{"formula": "scheelite hafnium germanate", "case": "temperature: 300", "xc": "HSE06", "highest principal lattice thermal conductivity at 300 K from the Peierls–Boltzmann equation with the HSE06 hybrid functional [W/(m·K)]": 13.99, "average isotopically pure lattice thermal conductivity at 300 K (BTE, HSE06) [W/(m·K)]": 12.69, "four-phonon scattering fraction for heat-carrying phonons at 300 K (BTE, HSE06) [%]": 2.0, "thermal-conductivity-weighted median phonon mean free path at 300 K from HSE06 BTE calculations [nm]": 56.0, "κL along a at 300 K (HSE06, BTE) [W/(m·K)]": 13.99, "κL along b at 300 K (BTE, HSE06) [W/(m·K)]": 13.99}
{"formula": "thallium calcium oxide (Tl2Ca2O5)", "sg": "Cmc2_1, no. 36", "case": "temperature: 300", "xc": "HSE06", "highest principal lattice thermal conductivity at 300 K from the Peierls–Boltzmann equation with the HSE06 hybrid functional [W/(m·K)]": 3.96, "average isotopically pure lattice thermal conductivity at 300 K (BTE, HSE06) [W/(m·K)]": 2.74, "four-phonon scattering fraction for heat-carrying phonons at 300 K (BTE, HSE06) [%]": 8.6, "thermal-conductivity-weighted median phonon mean free path at 300 K from HSE06 BTE calculations [nm]": 13.2, "κL along a at 300 K (HSE06, BTE) [W/(m·K)]": 3.96, "κL along b at 300 K (BTE, HSE06) [W/(m·K)]": 2.22}
{"formula": "Cs4KSiBiAs2", "sg": "P2_1/m, no. 11", "case": "temperature: 300", "xc": "HSE06", "highest principal lattice thermal conductivity at 300 K from the Peierls–Boltzmann equation with the HSE06 hybrid functional [W/(m·K)]": 0.26, "average isotopically pure lattice thermal conductivity at 300 K (BTE, HSE06) [W/(m·K)]": 0.20, "four-phonon scattering fraction for heat-carrying phonons at 300 K (BTE, HSE06) [%]": 25.3, "thermal-conductivity-weighted median phonon mean free path at 300 K from HSE06 BTE calculations [nm]": 4.4, "κL along a at 300 K (HSE06, BTE) [W/(m·K)]": 0.14, "κL along b at 300 K (BTE, HSE06) [W/(m·K)]": 0.26}
{"formula": "Ge2SiAs", "sg": "R-3m, no. 166", "case": "temperature: 300", "xc": "HSE06+D3", "remark": "without scattering by electrons, k-mesh untested", "highest principal lattice thermal conductivity at 300 K from the Peierls–Boltzmann equation with the HSE06 hybrid functional [W/(m·K)]": 39.59, "average isotopically pure lattice thermal conductivity at 300 K (BTE, HSE06) [W/(m·K)]": 34.42, "κL along a at 300 K (HSE06, BTE) [W/(m·K)]": 39.59, "κL along b at 300 K (BTE, HSE06) [W/(m·K)]": 39.59, "phonon thermal conductivity along c at 300 K from Boltzmann transport calculations with the HSE06 hybrid functional [W/(m·K)]": 10.53}
{"formula": "PtSiS", "sg": "Pbca", "xc": "HSE06", "highest principal lattice thermal conductivity at 300 K from the Peierls–Boltzmann equation with the HSE06 hybrid functional [W/(m·K)]": 44.19}
{"formula": "beryllium nickel oxide (BeNiO2)", "sg": "P3m1, no. 156", "case": "temperature: 300, grain: 20", "xc": "HSE06", "remark": "without scattering by spins", "highest principal lattice thermal conductivity at 300 K from the Peierls–Boltzmann equation with the HSE06 hybrid functional [W/(m·K)]": 13.59, "average isotopically pure lattice thermal conductivity at 300 K (BTE, HSE06) [W/(m·K)]": 13.40, "κL along a at 300 K (HSE06, BTE) [W/(m·K)]": 13.59, "κL along b at 300 K (BTE, HSE06) [W/(m·K)]": 13.59, "phonon thermal conductivity along c at 300 K from Boltzmann transport calculations with the HSE06 hybrid functional [W/(m·K)]": 11.90}
{"formula": "palladium platinum sulfide (PdPt4S5)", "sg": "P4_2/mmc, no. 131", "case": "temperature: 300", "xc": "HSE06", "highest principal lattice thermal conductivity at 300 K from the Peierls–Boltzmann equation with the HSE06 hybrid functional [W/(m·K)]": 66.74, "average isotopically pure lattice thermal conductivity at 300 K (BTE, HSE06) [W/(m·K)]": 60.04, "four-phonon scattering fraction for heat-carrying phonons at 300 K (BTE, HSE06) [%]": 7.0, "thermal-conductivity-weighted median phonon mean free path at 300 K from HSE06 BTE calculations [nm]": 174.6, "κL along a at 300 K (HSE06, BTE) [W/(m·K)]": 66.74, "κL along b at 300 K (BTE, HSE06) [W/(m·K)]": 66.74}
{"formula": "Ga2GeO5", "sg": "Pbcm, no. 57", "case": "temperature: 300", "xc": "HSE06", "highest principal lattice thermal conductivity at 300 K from the Peierls–Boltzmann equation with the HSE06 hybrid functional [W/(m·K)]": 19.92, "average isotopically pure lattice thermal conductivity at 300 K (BTE, HSE06) [W/(m·K)]": 12.70, "four-phonon scattering fraction for heat-carrying phonons at 300 K (BTE, HSE06) [%]": 7.9, "thermal-conductivity-weighted median phonon mean free path at 300 K from HSE06 BTE calculations [nm]": 66.3, "κL along a at 300 K (HSE06, BTE) [W/(m·K)]": 9.63, "κL along b at 300 K (BTE, HSE06) [W/(m·K)]": 7.93}
{"formula": "Sr3Nb4O8Te", "sg": "P2_1/m, no. 11", "case": "temperature: 300", "xc": "HSE06", "highest principal lattice thermal conductivity at 300 K from the Peierls–Boltzmann equation with the HSE06 hybrid functional [W/(m·K)]": 12.64, "average isotopically pure lattice thermal conductivity at 300 K (BTE, HSE06) [W/(m·K)]": 9.01, "four-phonon scattering fraction for heat-carrying phonons at 300 K (BTE, HSE06) [%]": 4.8, "thermal-conductivity-weighted median phonon mean free path at 300 K from HSE06 BTE calculations [nm]": 19.8, "κL along a at 300 K (HSE06, BTE) [W/(m·K)]": 12.64, "κL along b at 300 K (BTE, HSE06) [W/(m·K)]": 12.38}